At the r2SCAN+rVV10 level, ZnO in the flat-layer P6_3/mmc-type hexagonal structure (planarity imposed), 33.3% of cation sites occupied by Sr (zero pressure, one Zn32Sr16O48 SQS) shows a mean Bader net atomic charge on zinc of 1.25 e, a mean Bader net atomic charge on strontium of 1.54 e and a mean Bader net atomic charge on oxygen of -1.35 e.
According to r2SCAN+rVV10, Be-substituted wurtzite ZnO (16.7% cation-site substitution) (zero pressure, one Zn40Be8O48 SQS) has a mean Bader net atomic charge on zinc of 1.29 e, a mean Bader net atomic charge on beryllium of 1.76 e and a mean Bader net atomic charge on oxygen of -1.37 e.